Task: estimate the r2SCAN result for a Ge–N defect pair (Ge_{Si}–N_{C}) in 4H-SiC (4H host, complex of charge +1 spanning the Si site (4 C atoms 1.89–1.90 Å away) and the C site (4 Si atoms 1.88–1.90 Å away)) (remark: such values missed their lab check).
Answer: initial-state Si 2p binding-energy shift from the perfect crystal (mean over 3 atoms 2.4 Å from the defect's centre) 1.00 eV, initial-state C 1s binding-energy shift from the perfect crystal (mean over 3 atoms 2.4 Å from the defect's centre) 0.67 eV, initial-state C 1s binding-energy shift from the perfect crystal (mean over 6 atoms 3.2 Å from the defect's centre) 0.50 eV and initial-state C 1s binding-energy shift from the perfect crystal (mean over 3 atoms 3.9 Å from the defect's centre) 0.44 eV